We ran r2SCAN+rVV10 on KPbAlCl6 (space group P312, trigonal) and found that its shortest Al–Cl distance is 2.34 Å, its shortest Pb–Cl distance is 2.87 Å and its shortest K–Cl distance is 3.10 Å.